Computed values

crystal	space group	theory	result
tetragonal In3Ga5	P4/mmm, #123	r2SCAN meta-GGA	reflectance at 450 nm 92 %; reflectance at 550 nm 93 %; reflectance at 633 nm 93 %; reflectance at 650 nm 93 %
monoclinic CaInF5	C2/c, #15	r2SCAN meta-GGA	energy spacing of the two uppermost valence bands 0.00 eV
orthorhombic Pt2CdSi	Pmmn, #59	r2SCAN meta-GGA	reflectance at 450 nm 52 %; reflectance at 550 nm 52 %; reflectance at 633 nm 51 %; reflectance at 650 nm 52 %
hexagonal Ni2Cu3Zn3	P-62m, #189	r2SCAN meta-GGA	density of states at the Fermi level 0.33 per eV per atom
monoclinic La8RuRh2Ir	P2/m, #10	r2SCAN meta-GGA	La 5d PDOS at E_F (states/eV/La atom) 0.83; La 4f PDOS at E_F (states/eV/La atom) 0.077; Ru 4d PDOS at E_F (states/eV/Ru atom) 0.15; Rh 4d PDOS at E_F (states/eV/Rh atom) 0.13; Ir 5d PDOS at E_F (states/eV/Ir atom) 0.093
cubic Mn2VGa	Fm-3m, #225	r2SCAN meta-GGA	interband ε_2 at 3 eV 20; interband ε_2 at 5 eV 8.4
LiAgPa2S6	R3	r2SCAN meta-GGA	electron effective mass m* 5.50 m_0
orthorhombic La3Ni4In4	Immm, #71	r2SCAN meta-GGA	interband ε_2 at 3 eV 13; interband ε_2 at 5 eV 5.5
orthorhombic AsHS2	Pna21, #33	r2SCAN+rVV10 shifted to the HSE06 gap	refractive index n_a at 589 nm 2.53; refractive index along the b axis at 589 nm 2.73; real part of the refractive index for E ∥ c at 589 nm 2.63
monoclinic RbLa2Br6	C2/m, #12	r2SCAN+rVV10	cell volume per atom 33.0 A^3/atom
corundum-type Co4Nb2O9	-	r2SCAN+U	electric field gradient (EFG) V_zz at niobium nuclei 5.29 ×10²¹ V/m²; quadrupole asymmetry parameter for niobium 0.00; magnitude of the Nb quadrupole coupling constant 40.9 MHz; highest zero-field quadrupole resonance frequency of the Nb nuclei 6.82 MHz
Mg5CuAu6	Immm	r2SCAN meta-GGA	elastic tensor component C44 61.0 GPa; elastic tensor component C55 10.3 GPa; elastic tensor component C66 57.2 GPa